{"compound": "Al₃GaSc₂N₆", "space_group": "C2/m", "method": "PBE", "remark": "doubtful: it includes the strain energy of another functional's geometry", "energy of mixing from ScAlN2 and GaAlN2 in the R-3m structure [meV/atom]": 1.962}